Task: estimate the r2SCAN result for Ni12MoSb3 (No. 123).
Answer: magnetic moment 0.17 μB/atom